{"compound": "Sb₂TeS₂", "space_group": "R3m, rhombohedral", "method": "r²SCAN shifted to the HSE06 gap + SOC", "refractive index at long wavelengths": 4.74, "electronic permittivity": 22.5, "refractive index at 589 nm": 5.47, "birefringence at long wavelengths": 0.638, "birefringence at 589 nm": 0.544, "onset of direct absorption at 1 per μm [eV]": 0.75}
{"compound": "C₁₇H₁₇ClN₂O", "space_group": "P1̄, triclinic", "method": "r²SCAN+rVV10 shifted to the HSE06 gap", "refractive index at long wavelengths": 1.77, "electronic permittivity": 3.15, "refractive index at 589 nm": 1.83, "birefringence at long wavelengths": 0.312, "birefringence at 589 nm": 0.365, "Abbe number": 19}
{"compound": "Fr2LiBiBr6", "space_group": "Fm-3m", "method": "r²SCAN+rVV10 shifted to the HSE06 gap", "refractive index at long wavelengths": 2.01, "electronic permittivity": 4.04, "refractive index at 589 nm": 2.09, "Abbe number": 16, "onset of direct absorption at 1 per μm [eV]": 4.10, "theoretical onset above band gap [eV]": 0.42}
{"compound": "Tl₂VCl₃F", "space_group": "Immm, orthorhombic", "method": "r²SCAN+U+rVV10 shifted to the HSE06 gap", "refractive index at long wavelengths": 2.02, "electronic permittivity": 4.07, "refractive index at 589 nm": 2.09, "birefringence at long wavelengths": 0.040, "birefringence at 589 nm": 0.040, "onset of direct absorption at 1 per μm [eV]": 3.29}
{"compound": "Li₃Np₂PuSe₆", "space_group": "C2/m, monoclinic", "method": "r²SCAN shifted to the HSE06 gap", "refractive index at long wavelengths": 2.66, "electronic permittivity": 7.05, "refractive index at 589 nm": 2.78, "birefringence at long wavelengths": 0.458, "birefringence at 589 nm": 0.508, "onset of direct absorption at 1 per μm [eV]": 1.70}
{"compound": "GdYO₂S", "space_group": "P3m1, trigonal", "method": "r²SCAN shifted to the HSE06 gap", "refractive index at long wavelengths": 2.17, "electronic permittivity": 4.70, "refractive index at 589 nm": 2.23, "birefringence at long wavelengths": 0.004, "birefringence at 589 nm": 0.004, "Abbe number": 29}
{"compound": "Cs₂CeCl₆", "space_group": "P3̄m1, trigonal", "method": "r²SCAN+rVV10 shifted to the HSE06 gap", "refractive index at long wavelengths": 1.80, "electronic permittivity": 3.22, "refractive index at 589 nm": 1.86, "birefringence at long wavelengths": 0.030, "birefringence at 589 nm": 0.036, "Abbe number": 15}
{"compound": "LiCaBi", "space_group": "P-62m", "method": "r²SCAN shifted to the HSE06 gap + SOC", "refractive index at long wavelengths": 3.31, "electronic permittivity": 10.9, "refractive index at 589 nm": 4.48, "birefringence at long wavelengths": 0.011, "birefringence at 589 nm": 0.286, "onset of direct absorption at 1 per μm [eV]": 1.20}
{"compound": "CaLa₂GeO₆", "space_group": "R3̄, rhombohedral", "method": "r²SCAN shifted to the HSE06 gap", "refractive index at long wavelengths": 1.97, "electronic permittivity": 3.88, "refractive index at 589 nm": 2.00, "birefringence at long wavelengths": 0.056, "birefringence at 589 nm": 0.059, "Abbe number": 49}
{"compound": "HgCoBr₄", "space_group": "P4̄2c, tetragonal", "method": "r²SCAN+U+rVV10 shifted to the HSE06 gap", "refractive index at long wavelengths": 2.00, "electronic permittivity": 4.02, "refractive index at 589 nm": 2.10, "birefringence at long wavelengths": 0.010, "birefringence at 589 nm": 0.006, "Abbe number": 12}
{"compound": "BaTe", "space_group": "Pm3̄m, cubic", "method": "r²SCAN+rVV10 shifted to the HSE06 gap", "refractive index at long wavelengths": 2.67, "electronic permittivity": 7.14, "refractive index at 589 nm": 3.01, "onset of direct absorption at 1 per μm [eV]": 1.74, "theoretical onset above band gap [eV]": 0.29, "onset of direct absorption at 10 per μm [eV]": 2.18, "measured": "BaTe (Fm-3m): refractive index = 2.44 (at 589 nm); BaTe (rock-salt, Fm-3m): electronic permittivity = 5.66"}
{"compound": "LaGdZn₂Sb₂O₂", "space_group": "P4mm, tetragonal", "method": "r²SCAN shifted to the HSE06 gap", "refractive index at long wavelengths": 3.25, "electronic permittivity": 10.6, "refractive index at 589 nm": 3.75, "birefringence at long wavelengths": 0.139, "birefringence at 589 nm": 0.186, "onset of direct absorption at 1 per μm [eV]": 1.83}
{"compound": "K₂TiI₄Cl₂", "space_group": "C2/m, monoclinic", "method": "r²SCAN+rVV10 shifted to the HSE06 gap", "refractive index at long wavelengths": 2.22, "electronic permittivity": 4.91, "refractive index at 589 nm": 3.01, "birefringence at long wavelengths": 0.211, "birefringence at 589 nm": 1.214, "onset of direct absorption at 1 per μm [eV]": 2.00}
{"compound": "Na₃Sc₂RhO₆", "space_group": "C2/m, monoclinic", "method": "r²SCAN shifted to the HSE06 gap", "refractive index at long wavelengths": 1.98, "electronic permittivity": 3.94, "refractive index at 589 nm": 2.03, "birefringence at long wavelengths": 0.162, "birefringence at 589 nm": 0.183, "Abbe number": 28}
{"compound": "C₁₄H₁₅IO₄S", "space_group": "P1̄, triclinic", "method": "r²SCAN+rVV10 shifted to the HSE06 gap", "refractive index at long wavelengths": 1.77, "electronic permittivity": 3.15, "refractive index at 589 nm": 1.82, "birefringence at long wavelengths": 0.287, "birefringence at 589 nm": 0.331, "Abbe number": 25}
{"compound": "C3H16As2N2O8", "space_group": "C2/c", "method": "r²SCAN+rVV10 shifted to the HSE06 gap", "refractive index at long wavelengths": 1.61, "electronic permittivity": 2.60, "refractive index at 589 nm": 1.63, "birefringence at long wavelengths": 0.026, "birefringence at 589 nm": 0.026, "Abbe number": 65}